rev-vdW-DF2 predicts that hexagonal Sn$_{3}$Y$_{5}$ [P6$_{3}$/mcm, no. 193] has a density of states within about 0.4 eV of the Fermi level of 0.690 states/eV per atom.
PBEsol predicts that a gold substitutional on copper (AuCu) (site 4 of 4) in rhombohedral CuCo [R3m, no. 160] (6.25% Au) has a density of states within about 0.4 eV of the Fermi level of 0.858 states/eV per atom, a spin polarisation near the Fermi level of -57.50 %, a net spin moment of the cell of 25.42 μB and a largest spin moment on one atom of 1.666 μB.
r²SCAN predicts that a tantalum substitutional on hafnium (TaHf) (site 1 of 3) in a sheet of ordered Hf$_{0.75}$Zr$_{0.25}$Se$_{0.25}$Te$_{1.75}$ (1 in 12) has a work function of 4.88 eV.
HSE06 predicts that a (11$\bar{2}$0) thin film of Cu$_{3}$Sr (about 10 Å thick, with Au for the outermost Cu) (remark: doubtful) has a density of states within about 0.2 eV of the Fermi level of 0.344 states/eV per atom.